Formula, Space group, Theory, Result
ordered In0.0625Ga0.9375As, No. 156, r²SCAN, E_f -0.43 eV/atom
Ba2 Bi4 Li4 Sr1, No. 71, r²SCAN+rVV10, B0 32 GPa
Mo6 O21 Sc2, No. 148, r²SCAN, net spin moment 0.00 μ_B/atom
Bi2 Hg1 O4, No. 12, r²SCAN+rVV10, mass density 9.56 g cm⁻³; cohesive energy 3.44 eV/atom
CuPt-ordered GaAs0.5P0.5, -, r²SCAN, G 52 GPa; E 129 GPa
As2 Ga1 Na1 Sr4 Te3, No. 15, r²SCAN+rVV10, B0 39 GPa
In2Ga7AlAs10, P1, HSE, calculated bandgap 1.34 eV
Co1 Mn1 O4, No. 15, r²SCAN+U, mass density 4.66 g cm⁻³; energy relative to competing phases 152 meV/atom